compound, space group, case, experimental value, theory, remark, result
ZnSiAs2, R3m, +2% biaxial strain in the (11-20) plane, "unstrained ZnSiAs2 (chalcopyrite, I-42d): density = 4.7 g/cm³", r2SCAN, -, c 19.66 Å; mass density 4.523 g/cm^3; nearest-neighbor distance averaged over all atoms 2.368 Å; shortest Si nearest-neighbour distance 2.302 Å; d_max from Si to its first coordination shell 2.530 Å; out-of-plane strain ε⊥ for the (11-20) orientation -1.437 %
Cs3KAu2P2, Pm, -, -, PBEsol, doubtful, static dielectric constant 15.3